At the r²SCAN+rVV10 level, the reaction O-H* + MoO2Cl2 → O-MoO2Cl* + HCl at a full inhibitor layer of butylphosphonic acid (bound by BuPO3H2 + OH* → PC4H10O3* + H2O; 3.4 per nm²) on amorphous SiO2 with 4.1 OH/nm² (1.45 nm² supercell) (remark: an unconfirmed saddle; one patch of a glass that a learned potential made; the slab has a lower form) shows a Bader charge of the reacting O atom at the transition state of -1.47 e, a Bader charge of the reacting H atom at the transition state of 0.48 e, a Bader charge of the reacting Mo atom at the transition state of 2.61 e and a Bader charge of the reacting Cl atom at the transition state of -0.47 e.